First-principles data

formula & space group & system & functional & remark & result \\
\hline
PbGeSi4N8 & I-4 & - & DFT-PBEsol & - & Hill shear modulus 100.1 GPa; polycrystalline Young's modulus (Hill) 259.6 GPa; elastic stiffness coefficient c11 310.1 GPa; elastic stiffness coefficient c12 169.2 GPa; elastic stiffness coefficient c13 174.0 GPa \\
InSb3S2Te4 & Pm & - & SevenNet-0+D3(BJ) (machine-learned potential) & - & Hill shear modulus 10.97 GPa; polycrystalline Young's modulus (Hill) 29.50 GPa; Poisson's ratio (Voigt–Reuss–Hill average) 0.344 \\
RbUF6 & R-3 & - & SevenNet-0 (machine-learned potential) & - & Hill shear modulus 6.01 GPa; polycrystalline Young's modulus (Hill) 15.53 GPa; elastic stiffness coefficient c11 26.57 GPa; elastic stiffness coefficient c12 11.79 GPa; elastic stiffness coefficient c13 3.78 GPa; elastic stiffness coefficient c33 22.30 GPa \\
CsPtO6I & P312 & - & MACE-MPA-0 (machine-learned potential) & - & Hill shear modulus 12.92 GPa; polycrystalline Young's modulus (Hill) 33.81 GPa; elastic stiffness coefficient c11 96.64 GPa; elastic stiffness coefficient c12 37.15 GPa; elastic stiffness coefficient c13 7.93 GPa; elastic stiffness coefficient c33 27.36 GPa \\
HgCd4Se5 & I-4 & - & DFT-PBEsol & - & Hill shear modulus 15.15 GPa; polycrystalline Young's modulus (Hill) 41.45 GPa; elastic stiffness coefficient c11 68.60 GPa; elastic stiffness coefficient c12 41.59 GPa; elastic stiffness coefficient c13 46.53 GPa \\
Mn4FeCoAl6 & Amm2 & - & PET-OMat-S (machine-learned potential) & - & Hill shear modulus 60.55 GPa; polycrystalline Young's modulus (Hill) 159.7 GPa; Poisson's ratio (Voigt–Reuss–Hill average) 0.318; longitudinal sound speed in the polycrystalline material 6.409 km/s; polycrystalline transverse sound velocity 3.308 km/s; elastic Debye temperature θ_D 476.2 K \\
Li2MnGeSe4 & I-42m & - & DFT-PBEsol & - & Hill shear modulus 13.09 GPa; polycrystalline Young's modulus (Hill) 35.26 GPa; elastic stiffness coefficient c11 54.33 GPa; elastic stiffness coefficient c12 40.11 GPa; elastic stiffness coefficient c13 29.01 GPa; elastic stiffness coefficient c33 46.09 GPa \\
VCr7 & I4/mmm & at 6 GPa & MACE-MPA-0 (machine-learned potential) & - & Hill shear modulus 121.2 GPa; polycrystalline Young's modulus (Hill) 311.6 GPa; elastic stiffness coefficient c11 390.0 GPa; elastic stiffness coefficient c12 210.5 GPa; elastic stiffness coefficient c13 122.5 GPa; elastic stiffness coefficient c33 482.9 GPa \\
CoNi4Al5 & P3m1 & - & EAM (force field) & doubtful: it relaxed to a cell whose proportions differ from the given one's by over 8% & Hill shear modulus 31.47 GPa; polycrystalline Young's modulus (Hill) 81.89 GPa; elastic stiffness coefficient c11 108.2 GPa; elastic stiffness coefficient c12 53.35 GPa; elastic stiffness coefficient c13 40.28 GPa; elastic stiffness coefficient c33 133.6 GPa \\
Sc2TaFe & Imm2 & - & PET-OMat-S (machine-learned potential) & - & Hill shear modulus 55.76 GPa; polycrystalline Young's modulus (Hill) 140.3 GPa; Poisson's ratio (Voigt–Reuss–Hill average) 0.258; longitudinal sound speed in the polycrystalline material 4.816 km/s; polycrystalline transverse sound velocity 2.751 km/s; elastic Debye temperature θ_D 344.7 K \\
BaAl2Ti2O8 & P-3 & - & rigid-ion Morse (force field) & - & Hill shear modulus 30.73 GPa; polycrystalline Young's modulus (Hill) 79.78 GPa; elastic stiffness coefficient c11 126.4 GPa; elastic stiffness coefficient c12 56.94 GPa; elastic stiffness coefficient c13 35.80 GPa; elastic stiffness coefficient c33 95.07 GPa \\
Ag3SCl2 & Immm & - & SevenNet-l3i5 (machine-learned potential) & doubtful: it relaxed to a cell whose proportions differ from the given one's by over 8% & Hill shear modulus 7.49 GPa; polycrystalline Young's modulus (Hill) 21.24 GPa; Poisson's ratio (Voigt–Reuss–Hill average) 0.418; longitudinal sound speed in the polycrystalline material 3.068 km/s; polycrystalline transverse sound velocity 1.148 km/s; elastic Debye temperature θ_D 141.1 K \\
ScPbIO6 & P312 & lattice parameters set to GaPbIO6 values & DFT-r2SCAN & - & Hill shear modulus 37.35 GPa; polycrystalline Young's modulus (Hill) 102.0 GPa; elastic stiffness coefficient c11 220.7 GPa; elastic stiffness coefficient c12 147.1 GPa; elastic stiffness coefficient c13 85.87 GPa \\
Y2PdMn3Al4 & P-4m2 & - & PET-OMat-S (machine-learned potential) & doubtful: it relaxed to a cell whose proportions differ from the given one's by over 8% & Hill shear modulus 29.05 GPa; polycrystalline Young's modulus (Hill) 75.68 GPa; elastic stiffness coefficient c11 77.84 GPa; elastic stiffness coefficient c12 52.37 GPa; elastic stiffness coefficient c13 54.74 GPa; elastic stiffness coefficient c33 101.9 GPa \\
Fe2Co3In & C2/m & - & PET-OMat-S (machine-learned potential) & - & Hill shear modulus 47.92 GPa; polycrystalline Young's modulus (Hill) 129.8 GPa; Poisson's ratio (Voigt–Reuss–Hill average) 0.354; longitudinal sound speed in the polycrystalline material 4.935 km/s; polycrystalline transverse sound velocity 2.344 km/s; elastic Debye temperature θ_D 335.6 K \\
Nb3CrC3 & R3m & - & MACE-MPA-0 (machine-learned potential) & - & Hill shear modulus 130.8 GPa; polycrystalline Young's modulus (Hill) 343.0 GPa; elastic stiffness coefficient c11 488.6 GPa; elastic stiffness coefficient c12 194.8 GPa; elastic stiffness coefficient c13 228.7 GPa; elastic stiffness coefficient c33 435.9 GPa \\
Y2Ni3MnGe4 & P-4m2 & - & MACE-MPA-0 (machine-learned potential) & - & Hill shear modulus 42.89 GPa; polycrystalline Young's modulus (Hill) 112.2 GPa; elastic stiffness coefficient c11 148.3 GPa; elastic stiffness coefficient c12 61.18 GPa; elastic stiffness coefficient c13 79.44 GPa; elastic stiffness coefficient c33 138.6 GPa \\
TaRh2Co & Ama2 & - & PET-OMat-S (machine-learned potential) & - & Hill shear modulus 109.0 GPa; polycrystalline Young's modulus (Hill) 282.1 GPa; Poisson's ratio (Voigt–Reuss–Hill average) 0.293; longitudinal sound speed in the polycrystalline material 5.304 km/s; polycrystalline transverse sound velocity 2.868 km/s; elastic Debye temperature θ_D 395.8 K \\
Sr2CuSb & Fm-3m & on the lattice of Sr2AuSb & WC & - & Hill shear modulus 22.80 GPa; polycrystalline Young's modulus (Hill) 56.44 GPa; elastic stiffness coefficient c11 74.01 GPa; elastic stiffness coefficient c12 16.82 GPa; elastic stiffness coefficient c44 19.59 GPa \\
SmMnGe & P4/nmm & - & PET-OMat-S (machine-learned potential) & - & Hill shear modulus 42.13 GPa; polycrystalline Young's modulus (Hill) 106.3 GPa; elastic stiffness coefficient c11 122.8 GPa; elastic stiffness coefficient c12 52.97 GPa; elastic stiffness coefficient c13 53.11 GPa; elastic stiffness coefficient c33 106.0 GPa \\
CuIn3P2Te2 & P-4m2 & - & DFT (LDA) & - & Hill shear modulus 26.11 GPa; polycrystalline Young's modulus (Hill) 68.88 GPa; elastic stiffness coefficient c11 103.8 GPa; elastic stiffness coefficient c12 35.28 GPa; elastic stiffness coefficient c13 51.78 GPa; elastic stiffness coefficient c33 86.26 GPa \\
La2CoIr3B4C2 & P42/mcm & - & MACE-MPA-0 (machine-learned potential) & - & Hill shear modulus 66.07 GPa; polycrystalline Young's modulus (Hill) 176.4 GPa; Γ-point frequency of the computational cell's topmost phonon branch 1151 cm-1; E − E(C222 ordering) -1.660 meV atom⁻¹; Poisson's ratio (Voigt–Reuss–Hill average) 0.335; longitudinal sound speed in the polycrystalline material 5.010 km/s \\
BaSrPCl & R3m & - & optB88-vdW & - & Hill shear modulus 20.03 GPa; polycrystalline Young's modulus (Hill) 50.38 GPa; elastic stiffness coefficient c11 66.19 GPa; elastic stiffness coefficient c12 20.67 GPa; elastic stiffness coefficient c13 24.23 GPa \\
CaMgO4 & P-1 & ordering with P-1 symmetry, 58% of pairs unlike & MACE-MPA-0 (machine-learned potential) & - & Hill shear modulus 43.64 GPa; polycrystalline Young's modulus (Hill) 115.6 GPa; Γ-point frequency of the computational cell's topmost phonon branch 812.9 cm-1; E − E(P21/c ordering) 11.87 meV atom⁻¹; Poisson's ratio (Voigt–Reuss–Hill average) 0.324; longitudinal sound speed in the polycrystalline material 7.396 km/s \\